Calculated properties

When a surface Hf atom (bonded to 4 O, and to 2 O of the adsorbate; 0.9 Å below the adsorbate-free surface's top heavy atom) beside intact adsorbed RuO4 on bare monoclinic HfO2(001) (coverage 0.95 per nm²) is calculated with PBEsol ΔSCF on r2SCAN+rVV10 geometries (remark: its lab check passed, but had no case like this; the surface is metastable, as it has a lower form; a bond of the surface opens; less sure for a transition metal in a compound), the core-level Hf 4f7/2 binding-energy shift (relative to the substrate's own line) is -0.05 eV.